| compound | symmetry | case | theory | result |
|---|---|---|---|---|
| HfZrC2 | R-3m | +1.8% shear strain between [0001] and [1-100] | DFT-PBEsol | density of states within about 0.2 eV of the Fermi level 0.146 states/eV per atom; energy relative to the unstrained cell 2.426 meV/atom; shear stress 3.462 GPa |
| Nb4ZrN5 | R-3m | - | DFT-PBEsol | density of states within about 0.2 eV of the Fermi level 0.429 states/eV per atom |